Computed values

a-Al2O3 (7.2 OH/nm²), GeH4 adsorbed, 1.11 nm² cell; r²SCAN+rVV10 (remark: includes a surface proton's move; one patch of a glass that a learned potential made; the slab has a lower form); shortest germanium–oxygen distance, from the molecule to the surface: 3.05 Å; net molecular charge in the adsorbed state (Bader partitioning): 0.01 e